Relaxed structures from a DFT study of an adatom of Ti on free-standing monolayer MoS2 (2H) under 2% biaxial compression

They can include metastable forms and reference structures, such as a clean host or a free molecule. Learned potentials proposed many of the starting structures, and made any amorphous part.

A slab (Mo36S72Ti, charge +2, net moment 2 μB), relaxed in HSE06:
109
Lattice="18.5239 0 0 -9.262 16.0422 0 0 0 19" pbc="T T F"
S 6.17 1.784 7.127
S 9.262 1.784 7.113
S 12.354 1.785 7.127
S -1.547 4.442 7.146
S 1.546 4.442 7.146
S 4.63 4.45 7.127
S 7.718 4.455 7.112
S 10.806 4.455 7.112
S 13.893 4.45 7.127
S -3.09 7.124 7.117
S 0 7.118 7.122
S 3.089 7.124 7.117
S 6.176 7.128 7.113
S 9.261 7.13 7.112
S 12.347 7.128 7.113
S -4.637 9.804 7.117
S -1.547 9.802 7.112
S 1.546 9.802 7.112
S 4.636 9.804 7.117
S 7.722 9.806 7.127
S 10.8 9.806 7.127
S -6.188 12.481 7.146
S -3.098 12.483 7.122
S 0 12.48 7.112
S 3.097 12.483 7.122
S 6.187 12.481 7.146
S -4.642 15.16 7.146
S -1.547 15.155 7.117
S 1.548 15.155 7.117
S 4.642 15.16 7.146
S 0 1.776 7.19
S 3.084 1.78 7.157
S 15.44 1.78 7.157
S 9.262 12.48 7.157
S -7.724 15.153 7.19
S 7.723 15.153 7.19
Mo 3.102 0.013 8.741
Mo 6.181 0.003 8.699
Mo 9.262 0.002 8.684
Mo 12.343 0.003 8.699
Mo 15.422 0.013 8.741
Mo 1.563 2.68 8.74
Mo 4.639 2.678 8.712
Mo 7.721 2.676 8.686
Mo 10.802 2.676 8.686
Mo 13.885 2.678 8.712
Mo 16.961 2.68 8.741
Mo 0 5.345 8.707
Mo 6.179 5.348 8.686
Mo 9.262 5.347 8.681
Mo 12.345 5.348 8.686
Mo 3.093 5.351 8.699
Mo 15.43 5.351 8.699
Mo -1.546 8.02 8.685
Mo 1.545 8.02 8.685
Mo 4.633 8.019 8.684
Mo 7.719 8.016 8.686
Mo 10.804 8.016 8.686
Mo 13.89 8.019 8.684
Mo -3.089 10.694 8.685
Mo 0 10.694 8.679
Mo 3.088 10.694 8.685
Mo 6.174 10.687 8.699
Mo 9.261 10.685 8.712
Mo 12.349 10.687 8.699
Mo 7.722 13.348 8.74
Mo 10.802 13.348 8.74
Mo -4.633 13.369 8.707
Mo -1.544 13.37 8.685
Mo 1.544 13.37 8.685
Mo 4.633 13.369 8.707
Mo 0 -0.001 8.758
S 0 1.834 10.312
S 3.119 1.8 10.304
S 6.195 1.787 10.268
S 9.262 1.784 10.255
S 12.329 1.787 10.268
S 15.405 1.801 10.304
S -1.558 4.488 10.283
S 1.557 4.488 10.283
S 4.645 4.471 10.268
S 7.724 4.459 10.254
S 10.8 4.459 10.254
S 13.878 4.472 10.269
S -3.091 7.141 10.258
S 0 7.142 10.26
S 3.09 7.14 10.258
S 6.176 7.128 10.255
S 9.261 7.123 10.254
S 12.347 7.129 10.255
S -4.624 9.795 10.258
S -1.542 9.805 10.251
S 1.541 9.805 10.251
S 4.623 9.794 10.258
S 7.712 9.782 10.268
S 10.811 9.782 10.268
S -6.154 12.448 10.283
S 6.153 12.448 10.283
S 9.262 12.44 10.304
S -3.077 12.471 10.26
S 0 12.474 10.251
S 3.077 12.471 10.26
S -7.673 15.124 10.312
S -4.596 15.146 10.283
S -1.532 15.148 10.258
S 1.532 15.148 10.258
S 4.596 15.146 10.283
S 7.673 15.124 10.313
Ti 0 0.001 11.888

A slab (Mo36S72Ti, charge +1, net moment 3 μB), relaxed in HSE06:
109
Lattice="18.5239 0 0 -9.262 16.0422 0 0 0 19" pbc="T T F"
S 6.173 1.784 7.135
S 9.266 1.785 7.129
S 12.358 1.785 7.145
S 4.632 4.454 7.134
S 7.722 4.458 7.127
S 10.81 4.457 7.132
S 13.896 4.451 7.147
S -3.089 7.125 7.138
S -0.002 7.121 7.138
S 3.088 7.128 7.13
S 6.179 7.131 7.128
S 9.265 7.132 7.132
S 12.349 7.13 7.137
S -4.636 9.804 7.139
S -1.547 9.802 7.132
S 1.544 9.803 7.128
S 4.636 9.806 7.132
S 7.725 9.809 7.144
S 10.803 9.808 7.147
S -3.096 12.48 7.139
S -0.001 12.478 7.129
S 3.095 12.482 7.136
S -1.544 15.152 7.131
S 1.549 15.154 7.132
S -0.002 1.769 7.199
S 3.085 1.78 7.154
S 15.44 1.78 7.172
S -1.546 4.442 7.161
S 1.543 4.45 7.15
S -6.188 12.482 7.161
S 6.186 12.484 7.156
S 9.262 12.48 7.172
S -7.732 15.155 7.199
S -4.637 15.153 7.151
S 4.643 15.157 7.157
S 7.731 15.158 7.208
Mo 3.104 0.014 8.737
Mo 6.181 0.003 8.707
Mo 9.263 0.002 8.698
Mo 12.345 0.001 8.713
Mo 1.564 2.682 8.736
Mo 4.637 2.677 8.713
Mo 7.722 2.676 8.698
Mo 10.805 2.676 8.704
Mo 13.889 2.678 8.728
Mo 16.964 2.674 8.748
Mo 0.001 5.347 8.719
Mo 6.179 5.349 8.698
Mo 9.263 5.348 8.699
Mo 12.348 5.348 8.708
Mo -3.09 5.351 8.717
Mo 3.093 5.352 8.706
Mo -4.631 8.021 8.707
Mo -1.544 8.021 8.704
Mo 1.545 8.021 8.699
Mo 4.633 8.021 8.697
Mo 7.72 8.019 8.703
Mo 10.806 8.019 8.707
Mo -6.173 10.69 8.717
Mo -3.088 10.694 8.704
Mo 0 10.695 8.697
Mo 3.087 10.694 8.699
Mo 6.173 10.69 8.712
Mo 9.263 10.688 8.728
Mo -4.631 13.37 8.719
Mo -1.543 13.369 8.7
Mo 1.543 13.369 8.7
Mo 4.63 13.368 8.721
Mo 10.797 13.354 8.748
Mo -0.001 0 8.778
Mo 15.421 0.005 8.752
Mo 7.715 13.352 8.751
S 0.02 1.833 10.319
S 3.112 1.797 10.301
S 6.189 1.787 10.274
S 9.261 1.783 10.268
S 12.333 1.784 10.283
S 15.414 1.793 10.317
S -1.551 4.479 10.295
S 1.559 4.481 10.288
S 4.642 4.466 10.274
S 7.721 4.458 10.267
S 10.801 4.458 10.272
S 13.884 4.468 10.287
S -3.088 7.139 10.279
S 0.002 7.139 10.275
S 3.091 7.137 10.269
S 6.175 7.128 10.268
S 9.261 7.125 10.272
S 12.349 7.129 10.276
S -4.624 9.798 10.279
S -1.54 9.805 10.27
S 1.542 9.804 10.266
S 4.624 9.796 10.271
S 7.712 9.788 10.282
S 10.811 9.789 10.287
S -6.159 12.459 10.296
S -3.078 12.474 10.276
S 0 12.475 10.267
S 3.077 12.471 10.274
S 6.152 12.451 10.297
S 9.259 12.451 10.316
S -7.666 15.143 10.32
S 1.534 15.148 10.272
S 4.598 15.144 10.297
S -4.602 15.152 10.289
S -1.535 15.15 10.27
S 7.622 15.094 10.398
Ti 0.009 0.01 11.873

A slab (Mo36S72Ti, charge +1, net moment 1 μB), relaxed in HSE06:
109
Lattice="18.5239 0 0 -9.262 16.0422 0 0 0 19" pbc="T T F"
S 0.001 1.782 7.209
S 3.088 1.783 7.176
S 6.176 1.786 7.158
S 9.267 1.785 7.154
S 12.359 1.785 7.171
S 15.44 1.778 7.202
S -1.548 4.444 7.184
S 1.546 4.451 7.172
S 4.634 4.456 7.158
S 7.723 4.459 7.151
S 10.811 4.457 7.157
S 13.897 4.451 7.173
S -3.089 7.127 7.162
S -0.001 7.122 7.162
S 3.09 7.13 7.154
S 6.179 7.133 7.153
S 9.266 7.134 7.157
S 12.35 7.13 7.161
S -4.635 9.805 7.162
S -1.546 9.803 7.156
S 1.545 9.804 7.153
S 4.636 9.808 7.158
S 7.724 9.81 7.17
S 10.803 9.809 7.173
S -6.188 12.481 7.184
S -3.095 12.481 7.162
S 0 12.479 7.153
S 3.096 12.483 7.163
S 6.187 12.486 7.187
S 9.26 12.482 7.201
S -7.721 15.153 7.21
S -4.635 15.156 7.172
S -1.543 15.154 7.155
S 1.55 15.154 7.158
S 4.645 15.158 7.188
S 7.72 15.152 7.228
Mo 6.182 0.004 8.73
Mo 9.263 0.002 8.723
Mo 12.344 0.001 8.74
Mo 4.641 2.68 8.737
Mo 7.724 2.677 8.722
Mo 10.805 2.676 8.729
Mo 0.002 5.347 8.742
Mo 9.264 5.349 8.723
Mo 12.349 5.349 8.732
Mo -3.089 5.354 8.742
Mo 3.094 5.353 8.73
Mo 6.18 5.35 8.722
Mo -4.631 8.022 8.731
Mo -1.544 8.022 8.728
Mo 1.545 8.021 8.724
Mo 4.633 8.021 8.723
Mo 7.72 8.019 8.728
Mo 10.807 8.02 8.732
Mo -6.171 10.69 8.742
Mo -3.087 10.695 8.728
Mo 0 10.695 8.721
Mo 3.087 10.694 8.725
Mo 6.173 10.69 8.739
Mo -4.631 13.371 8.742
Mo -1.543 13.37 8.724
Mo 1.543 13.369 8.726
Mo -0.001 0.003 8.762
Mo 3.108 0.016 8.756
Mo 15.419 0.003 8.789
Mo 1.567 2.685 8.756
Mo 13.888 2.677 8.755
Mo 16.964 2.679 8.773
Mo 9.262 10.688 8.754
Mo 4.629 13.368 8.751
Mo 7.712 13.35 8.787
Mo 10.801 13.351 8.772
S 0.016 1.83 10.338
S 3.117 1.8 10.32
S 6.191 1.788 10.298
S 9.261 1.784 10.293
S 12.332 1.785 10.31
S 15.414 1.799 10.343
S -1.55 4.483 10.319
S 1.559 4.481 10.311
S 4.644 4.468 10.298
S 7.723 4.459 10.291
S 10.802 4.459 10.297
S 13.884 4.47 10.312
S -3.087 7.141 10.303
S 0.003 7.139 10.299
S 3.091 7.138 10.294
S 6.175 7.129 10.293
S 9.262 7.125 10.297
S 12.35 7.13 10.3
S -4.622 9.799 10.303
S -1.54 9.806 10.294
S 1.542 9.804 10.291
S 4.623 9.796 10.298
S 7.712 9.787 10.31
S 10.813 9.789 10.311
S 6.149 12.448 10.328
S 9.264 12.448 10.342
S -6.156 12.459 10.319
S -3.079 12.476 10.299
S -0.001 12.476 10.291
S 3.074 12.47 10.302
S -7.673 15.143 10.335
S 1.532 15.148 10.298
S 4.592 15.143 10.328
S -4.603 15.153 10.311
S -1.535 15.151 10.294
S 7.584 15.073 10.463
Ti 9.221 16.023 11.849

A slab (Mo36S72Ti, net moment 4 μB), relaxed in HSE06:
109
Lattice="18.5239 0 0 -9.262 16.0422 0 0 0 19" pbc="T T F"
S 0 1.769 7.184
S 3.086 1.78 7.167
S 6.175 1.784 7.157
S 9.263 1.784 7.158
S 12.351 1.779 7.168
S 15.437 1.769 7.184
S -1.544 4.447 7.167
S 1.545 4.455 7.162
S 4.633 4.459 7.161
S 7.719 4.461 7.161
S 10.805 4.459 7.162
S 13.893 4.454 7.163
S -3.089 7.129 7.16
S 0.002 7.129 7.159
S 3.092 7.134 7.163
S 6.18 7.138 7.175
S 9.258 7.138 7.175
S 12.345 7.134 7.164
S -4.639 9.807 7.166
S -1.544 9.804 7.157
S 1.552 9.807 7.166
S 4.648 9.815 7.189
S 7.719 9.807 7.202
S 10.788 9.815 7.19
S -6.186 12.48 7.181
S -3.091 12.478 7.16
S 0.004 12.478 7.16
S 3.099 12.48 7.182
S 6.191 12.49 7.234
S 9.244 12.491 7.234
S -7.721 15.148 7.19
S 4.636 15.147 7.191
S 7.719 15.131 7.225
S -4.636 15.152 7.167
S -1.543 15.152 7.156
S 1.55 15.152 7.168
Mo 3.093 0.005 8.746
Mo 6.178 0.002 8.727
Mo 9.26 0.002 8.728
Mo 12.345 0.004 8.747
Mo -1.543 2.673 8.747
Mo 1.548 2.679 8.738
Mo 4.634 2.676 8.729
Mo 7.719 2.675 8.726
Mo 10.804 2.676 8.73
Mo 13.889 2.679 8.739
Mo -3.087 5.347 8.731
Mo 0 5.347 8.73
Mo 3.088 5.349 8.73
Mo 6.175 5.347 8.733
Mo 9.262 5.347 8.734
Mo 12.349 5.349 8.731
Mo -4.63 8.021 8.731
Mo -1.544 8.021 8.726
Mo 1.543 8.02 8.73
Mo 4.628 8.018 8.742
Mo 10.809 8.018 8.743
Mo -3.086 10.694 8.728
Mo -0.001 10.694 8.728
Mo 3.086 10.695 8.75
Mo -4.626 13.369 8.737
Mo -1.543 13.369 8.725
Mo 1.539 13.369 8.737
Mo 0.023 -0.001 8.766
Mo 15.416 -0.001 8.768
Mo 7.718 8.016 8.757
Mo -6.173 10.696 8.75
Mo 6.185 10.682 8.777
Mo 9.251 10.683 8.777
Mo -7.698 13.379 8.773
Mo 4.611 13.377 8.775
Mo 7.716 13.371 8.811
S 0.012 1.802 10.316
S 3.097 1.793 10.306
S 6.178 1.784 10.295
S 9.259 1.784 10.296
S 12.34 1.793 10.307
S 15.426 1.802 10.317
S -1.543 4.464 10.304
S 1.546 4.464 10.301
S 4.631 4.456 10.299
S 7.719 4.452 10.299
S 10.806 4.456 10.299
S 13.891 4.464 10.302
S -3.085 7.131 10.297
S -0.002 7.131 10.297
S 3.08 7.126 10.303
S 6.168 7.118 10.312
S 9.268 7.118 10.313
S 12.357 7.126 10.304
S -4.621 9.799 10.304
S -1.544 9.801 10.296
S 1.534 9.798 10.304
S 4.615 9.785 10.323
S 10.821 9.786 10.323
S -6.144 12.473 10.323
S -3.079 12.476 10.298
S -0.008 12.475 10.298
S 3.056 12.472 10.324
S -7.693 15.164 10.338
S -4.617 15.155 10.304
S -1.543 15.151 10.295
S 1.531 15.155 10.305
S 4.607 15.163 10.339
S 7.718 9.777 10.352
S 6.065 12.442 10.449
S 9.368 12.445 10.448
S 7.72 15.202 10.358
Ti 7.714 13.353 11.844

A slab (Mo36S72Ti), relaxed in HSE06:
109
Lattice="18.5239 0 0 -9.262 16.0422 0 0 0 19" pbc="T T F"
S 7.718 4.454 7.341
S 6.173 7.132 7.341
S 9.264 7.132 7.341
S 3.075 1.777 7.393
S 6.169 1.78 7.355
S 9.268 1.78 7.355
S 12.362 1.777 7.393
S -1.544 4.41 7.44
S 1.532 4.448 7.393
S 13.905 4.448 7.393
S 4.624 4.452 7.353
S 10.813 4.452 7.353
S -3.084 7.113 7.372
S -0.004 7.113 7.372
S 3.082 7.127 7.355
S 12.355 7.127 7.355
S -4.631 9.804 7.355
S -1.544 9.798 7.357
S 1.544 9.804 7.355
S 4.631 9.81 7.355
S 7.718 9.813 7.353
S 10.805 9.81 7.355
S -6.188 12.489 7.372
S -3.092 12.481 7.357
S 0.005 12.481 7.357
S 3.1 12.49 7.372
S 6.176 12.492 7.393
S 9.261 12.492 7.394
S -7.759 15.175 7.44
S -4.647 15.157 7.372
S -1.544 15.152 7.355
S 1.56 15.157 7.372
S 4.671 15.175 7.44
S -0.009 1.778 7.481
S 15.446 1.778 7.481
S 7.719 15.161 7.48
Mo 6.176 -0.001 8.928
Mo 9.26 -0.001 8.928
Mo 4.64 2.678 8.934
Mo 7.718 2.675 8.915
Mo 10.797 2.678 8.934
Mo 6.176 5.349 8.911
Mo 9.26 5.349 8.911
Mo 3.095 5.354 8.934
Mo 12.342 5.353 8.934
Mo -4.63 8.024 8.928
Mo -1.544 8.022 8.935
Mo 1.543 8.024 8.928
Mo 4.631 8.022 8.915
Mo 7.718 8.02 8.911
Mo 10.806 8.022 8.915
Mo -6.173 10.695 8.928
Mo -3.087 10.695 8.923
Mo 0 10.695 8.923
Mo 3.085 10.695 8.928
Mo 6.174 10.686 8.934
Mo 9.263 10.686 8.934
Mo -4.63 13.369 8.935
Mo -1.544 13.369 8.923
Mo 1.543 13.369 8.935
Mo 3.097 0.003 8.966
Mo 12.34 0.003 8.966
Mo 15.463 0.015 9.042
Mo 18.498 0.015 9.042
Mo 16.98 2.645 9.043
Mo 1.576 2.692 8.99
Mo 13.861 2.692 8.99
Mo 0.007 5.354 8.966
Mo 15.43 5.354 8.966
Mo 7.718 13.332 8.99
Mo 4.629 13.36 8.965
Mo 10.808 13.36 8.966
S 3.141 1.787 10.534
S 6.189 1.785 10.492
S 9.248 1.785 10.492
S 12.296 1.787 10.534
S -1.544 4.489 10.546
S 1.574 4.501 10.534
S 4.649 4.467 10.494
S 7.718 4.46 10.479
S 10.788 4.467 10.494
S 13.863 4.5 10.534
S 3.096 7.142 10.492
S 6.177 7.129 10.479
S 9.259 7.129 10.479
S 12.341 7.142 10.492
S -3.091 7.152 10.513
S 0.004 7.152 10.513
S -4.628 9.806 10.495
S -1.544 9.81 10.494
S 1.541 9.806 10.494
S 4.625 9.791 10.492
S 7.718 9.784 10.495
S 10.811 9.791 10.492
S 6.151 12.43 10.534
S 9.285 12.43 10.534
S -6.158 12.464 10.513
S -3.082 12.475 10.494
S -0.005 12.475 10.494
S 3.071 12.464 10.512
S -7.69 15.135 10.546
S -4.61 15.144 10.513
S -1.544 15.148 10.495
S 1.523 15.144 10.513
S 4.603 15.135 10.546
S 0.157 1.874 10.72
S 15.28 1.874 10.72
S 7.719 14.971 10.718
Ti 16.981 0.892 11.659

A slab (Mo36S72Ti, net moment 2 μB), relaxed in HSE06:
109
Lattice="18.5239 0 0 -9.262 16.0422 0 0 0 19" pbc="T T F"
S 9.253 1.788 7.149
S -0.006 1.754 7.185
S 3.078 1.772 7.17
S 6.165 1.784 7.154
S 12.34 1.789 7.155
S 15.433 1.775 7.166
S -1.543 4.443 7.161
S 1.542 4.449 7.16
S 4.628 4.458 7.159
S 7.712 4.464 7.155
S 10.799 4.464 7.152
S 13.892 4.454 7.153
S -3.085 7.126 7.151
S 0.004 7.126 7.154
S 3.092 7.134 7.16
S 6.179 7.143 7.171
S 9.256 7.142 7.168
S 12.348 7.131 7.155
S -4.632 9.803 7.158
S -1.54 9.802 7.15
S 1.554 9.807 7.16
S 4.651 9.821 7.184
S 7.723 9.82 7.198
S 10.804 9.806 7.181
S -6.177 12.476 7.178
S -3.089 12.476 7.154
S 0 12.478 7.151
S 3.09 12.483 7.164
S 6.197 12.509 7.233
S 9.281 12.466 7.2
S -7.73 15.14 7.196
S 7.702 15.111 7.235
S -4.644 15.15 7.166
S -1.554 15.153 7.15
S 1.534 15.156 7.154
S 4.613 15.162 7.172
Mo 6.17 0.002 8.724
Mo 9.249 0.005 8.718
Mo 12.326 0.013 8.732
Mo 1.54 2.673 8.738
Mo 4.627 2.675 8.728
Mo 7.711 2.678 8.72
Mo 10.795 2.682 8.719
Mo 13.887 2.679 8.728
Mo 16.975 2.668 8.742
Mo -3.088 5.345 8.723
Mo -0.001 5.345 8.726
Mo 3.085 5.348 8.728
Mo 12.348 5.348 8.721
Mo 6.171 5.35 8.729
Mo 9.258 5.35 8.726
Mo -4.626 8.017 8.723
Mo -1.541 8.018 8.719
Mo 1.544 8.021 8.725
Mo 4.629 8.023 8.738
Mo 10.813 8.014 8.736
Mo -6.162 10.688 8.744
Mo -3.082 10.691 8.722
Mo 0 10.695 8.721
Mo 3.088 10.701 8.74
Mo -4.621 13.365 8.734
Mo -1.545 13.369 8.719
Mo 1.535 13.37 8.726
Mo 4.585 13.408 8.749
Mo -6.175 16.038 8.749
Mo 15.38 0.017 8.752
Mo 7.721 8.024 8.751
Mo 6.185 10.695 8.773
Mo 9.285 10.685 8.779
Mo 7.798 13.317 8.803
Mo -7.697 13.355 8.774
Mo -9.255 16.03 8.772
S 0.001 1.794 10.314
S 3.09 1.789 10.305
S 6.173 1.784 10.292
S 9.253 1.787 10.287
S 12.33 1.799 10.295
S 15.418 1.804 10.315
S -1.546 4.461 10.297
S 1.542 4.462 10.299
S 4.628 4.457 10.296
S 7.715 4.455 10.293
S 10.802 4.459 10.29
S 13.889 4.461 10.292
S -3.082 7.127 10.29
S -0.001 7.13 10.292
S 3.08 7.128 10.299
S 6.169 7.124 10.306
S 9.268 7.12 10.306
S 12.361 7.12 10.295
S -4.612 9.793 10.299
S -1.539 9.8 10.289
S 1.537 9.803 10.296
S 4.619 9.796 10.314
S 7.724 9.79 10.34
S 10.841 9.773 10.323
S -6.131 12.463 10.321
S -3.074 12.472 10.294
S -0.007 12.477 10.29
S 3.058 12.482 10.313
S -4.619 15.15 10.304
S -7.701 15.152 10.338
S -1.548 15.152 10.288
S 1.519 15.158 10.294
S 4.583 15.177 10.321
S 6.113 12.481 10.356
S 7.686 15.195 10.359
S 9.402 12.398 10.464
Ti 7.745 13.335 11.851

A slab (Mo36S72Ti, net moment 2 μB), relaxed in HSE06:
109
Lattice="18.5239 0 0 -9.262 16.0422 0 0 0 19" pbc="T T F"
S 6.183 1.788 7.149
S 0.003 1.775 7.165
S 3.096 1.789 7.154
S 9.271 1.784 7.155
S 12.358 1.772 7.17
S 15.442 1.754 7.185
S -1.545 4.444 7.161
S 13.894 4.449 7.16
S 1.544 4.454 7.152
S 4.637 4.464 7.151
S 7.724 4.464 7.156
S 10.808 4.458 7.159
S -3.093 7.126 7.154
S -0.003 7.126 7.151
S 3.087 7.131 7.155
S 6.18 7.142 7.168
S 9.257 7.143 7.171
S 12.344 7.133 7.161
S -4.642 9.807 7.16
S -1.548 9.802 7.151
S 1.544 9.803 7.159
S 4.632 9.806 7.181
S 7.713 9.819 7.198
S 10.785 9.821 7.184
S -6.178 12.483 7.164
S -3.088 12.478 7.152
S 0.001 12.476 7.155
S 3.09 12.476 7.18
S 6.155 12.466 7.2
S 9.239 12.509 7.233
S 1.556 15.15 7.167
S 4.641 15.139 7.197
S 7.734 15.113 7.235
S -7.701 15.161 7.171
S -4.621 15.155 7.154
S -1.534 15.153 7.151
Mo 3.11 0.013 8.731
Mo 6.186 0.004 8.719
Mo 9.266 0.001 8.725
Mo -1.539 2.669 8.741
Mo 1.549 2.679 8.727
Mo 4.641 2.682 8.719
Mo 7.724 2.677 8.721
Mo 10.809 2.675 8.729
Mo 13.895 2.673 8.738
Mo -3.087 5.345 8.726
Mo 0 5.345 8.722
Mo 3.088 5.347 8.72
Mo 9.265 5.35 8.729
Mo 12.351 5.348 8.728
Mo 6.178 5.35 8.726
Mo -4.632 8.021 8.726
Mo -1.547 8.018 8.719
Mo 1.538 8.017 8.723
Mo 4.623 8.014 8.736
Mo 10.807 8.023 8.738
Mo -6.176 10.701 8.74
Mo -3.089 10.695 8.722
Mo -0.006 10.691 8.723
Mo 3.074 10.687 8.745
Mo -7.673 13.408 8.749
Mo -4.623 13.37 8.726
Mo -1.543 13.369 8.72
Mo 1.533 13.365 8.735
Mo 3.087 16.039 8.75
Mo 0.056 0.017 8.751
Mo 7.715 8.023 8.751
Mo 6.151 10.685 8.778
Mo 9.25 10.694 8.773
Mo 7.638 13.319 8.802
Mo 4.609 13.354 8.776
Mo 6.166 16.03 8.773
S 0.018 1.804 10.314
S 3.106 1.799 10.294
S 6.182 1.787 10.287
S 9.262 1.784 10.293
S 12.346 1.789 10.306
S 15.435 1.794 10.314
S -1.542 4.461 10.297
S 1.547 4.461 10.291
S 4.633 4.458 10.29
S 7.72 4.455 10.293
S 10.808 4.457 10.296
S 13.894 4.462 10.299
S -3.087 7.129 10.292
S -0.006 7.127 10.29
S 3.075 7.12 10.295
S 6.168 7.12 10.306
S 9.267 7.124 10.307
S 12.356 7.127 10.299
S -4.625 9.803 10.296
S -1.549 9.799 10.289
S 1.524 9.792 10.299
S 4.596 9.773 10.323
S 7.712 9.789 10.34
S 10.817 9.796 10.314
S -6.146 12.482 10.313
S -3.081 12.477 10.291
S -0.014 12.472 10.295
S 3.043 12.463 10.323
S 1.531 15.15 10.305
S -7.671 15.177 10.321
S -4.607 15.158 10.294
S -1.54 15.152 10.289
S 4.613 15.152 10.339
S 9.322 12.481 10.356
S 7.75 15.196 10.358
S 6.035 12.398 10.463
Ti 7.69 13.34 11.851

A slab (Mo36S72Ti, charge -1, net moment 1 μB), relaxed in r2SCAN+rVV10:
109
Lattice="18.6531 0 0 -9.3265 16.154 0 0 0 19" pbc="T T F"
S 6.211 1.787 7.346
S 9.334 1.787 7.346
S 4.654 4.481 7.339
S 7.773 4.482 7.327
S 10.891 4.481 7.339
S 3.099 7.177 7.346
S 6.214 7.182 7.327
S 9.331 7.182 7.327
S 12.446 7.176 7.346
S 4.661 9.881 7.346
S 7.773 9.883 7.339
S 10.884 9.882 7.346
S 3.09 1.787 7.388
S 12.454 1.786 7.388
S -1.553 4.423 7.447
S 1.539 4.474 7.388
S 14.007 4.474 7.389
S -3.101 7.158 7.371
S -0.006 7.159 7.371
S -4.661 9.873 7.353
S -1.554 9.865 7.359
S 1.552 9.873 7.353
S -6.232 12.58 7.37
S -3.114 12.567 7.359
S 0.006 12.567 7.359
S 3.123 12.58 7.371
S 6.22 12.584 7.388
S 9.324 12.585 7.388
S -7.827 15.289 7.447
S -4.684 15.261 7.371
S -1.554 15.253 7.353
S 1.576 15.26 7.371
S 4.719 15.288 7.446
S -0.007 1.79 7.475
S 15.551 1.791 7.474
S 7.773 15.264 7.473
Mo 4.672 2.697 8.932
Mo 7.772 2.691 8.911
Mo 10.873 2.697 8.932
Mo 3.118 5.389 8.932
Mo 6.22 5.385 8.904
Mo 9.325 5.385 8.904
Mo 12.428 5.389 8.932
Mo -4.66 8.078 8.932
Mo -1.554 8.076 8.944
Mo 1.552 8.079 8.932
Mo 4.663 8.077 8.911
Mo 7.773 8.075 8.904
Mo 10.882 8.077 8.911
Mo -6.214 10.77 8.932
Mo -3.108 10.769 8.932
Mo 0 10.769 8.932
Mo 3.106 10.77 8.932
Mo 6.218 10.759 8.932
Mo 9.327 10.76 8.932
Mo -4.664 13.462 8.944
Mo -1.554 13.461 8.932
Mo 1.555 13.462 8.944
Mo -3.108 16.15 8.932
Mo 0 16.15 8.932
Mo 3.117 0.005 8.973
Mo 12.428 0.005 8.973
Mo 15.602 0.032 9.048
Mo 18.597 0.031 9.049
Mo 17.099 2.627 9.049
Mo 1.587 2.711 8.996
Mo 13.957 2.71 8.996
Mo 0.01 5.388 8.973
Mo 15.537 5.388 8.972
Mo 7.771 13.424 8.996
Mo 4.664 13.451 8.973
Mo 10.88 13.452 8.972
S 3.166 1.802 10.544
S 6.232 1.799 10.499
S 9.313 1.799 10.499
S 12.378 1.801 10.545
S 1.59 4.532 10.545
S 4.684 4.498 10.5
S 7.772 4.491 10.48
S 10.861 4.498 10.5
S 13.956 4.532 10.544
S -3.112 7.197 10.529
S 0.004 7.198 10.529
S 3.12 7.189 10.499
S 6.222 7.177 10.48
S 9.323 7.177 10.48
S 12.425 7.189 10.499
S 7.773 9.848 10.5
S -4.662 9.872 10.509
S -1.554 9.876 10.511
S 1.553 9.872 10.509
S 4.66 9.857 10.499
S 10.885 9.857 10.499
S 6.196 12.511 10.545
S 9.348 12.511 10.544
S -6.204 12.552 10.529
S -3.105 12.561 10.511
S -0.004 12.561 10.511
S 3.095 12.551 10.529
S -4.645 15.25 10.529
S -1.554 15.254 10.509
S 1.537 15.25 10.529
S -1.554 4.496 10.554
S -7.764 15.252 10.554
S 4.656 15.252 10.553
S 0.194 1.907 10.81
S 15.35 1.905 10.809
S 7.773 15.033 10.809
Ti 17.099 0.898 11.673
